tetragonal YTaGa6 [I4mm, no. 107] / PBE / formation energy: -0.30 eV per atom